Computed values

| formula | space group | method | electron density of states mass [m_e] | effective density of conduction states at 300 K [per cm³] | distance to the next conduction band [eV] | hole mass [m_e] | hole density of states mass [m_e] | effective density of valence states at 300 K [per cm³] |
|---|---|---|---|---|---|---|---|---|
| Li4SmTe8Tm3 | #166 | r2SCAN+rVV10 | 0.95 | 2.3e+19 | 0.00 | 0.58 | 1.9 | 6.4e+19 |